Computed values

With RPBE, we obtain for the (001) surface of simple cubic Ge (Pm-3m) (10.8 Å film) a density of states within about 0.2 eV of the Fermi level of 0.491 states/eV per atom.

With HSE06@PBE, we obtain for the (0001) surface of beta-Si3N4 (P63/m) (5.9 Å film) an ionization energy of 7.05 eV.

With revTPSS, we obtain for C49 titanium disilicide (Cmcm) a density of states within about 0.4 eV of the Fermi level of 0.287 states/eV per atom.

With PBEsol, we obtain for a neutral P-on-Hg antisite in HgP4 (P21/c) (40-atom cell, P-rich) a formation energy of 1.63 eV.

With LDA, we obtain for ordered W0.5Mo0.5O3 (P4cc) (remark: doubtful) an electron effective mass of 0.22 electron masses.

With MEAM (force field), we obtain for MnFeCo (I4mm) a bulk modulus of 179 GPa.

With PBEsol, we obtain for hexagonal close-packed rhenium a lattice constant a of 2.749 Å and a lattice constant c of 4.449 Å. In experiments on it, a = 2.76, c = 4.458 Å (hexagonal).

With SevenNet-l3i5 (machine-learned potential), we obtain for the ferroelectric lithium metaniobate(11-20) surface (R3c) (7.7 Å film) a surface energy of 0.94 J/m².